Q: What does CCSD(T)//ωB97X-D3(BJ) give for gaseous ZnEt2(NH3) (name: amminediethylzinc) (remark: not checked against measurements; more diffuse functions might bind the anion more; the ion is at best metastable)?
A: The vertical electron detachment energy of the weakly bound anionic fragment complex is 0.28 eV.

Q: What does CCSD(T)//ωB97X-D3(BJ) give for gaseous S(OiPr)2 (name: diisopropoxosulfur) (remark: not checked against measurements; spin-contaminated)?
A: The VDE (anion) is 2.38 eV.

Task: estimate the ωB97M-V//ωB97X-D3(BJ) result for gaseous Sn(Me-amd)2 (name: bis(N,N'-dimethylacetamidinato)tin) (remark: not checked against measurements; the ion is at best metastable).
Answer: vertical electron detachment energy of the rearranged anion 1.66 eV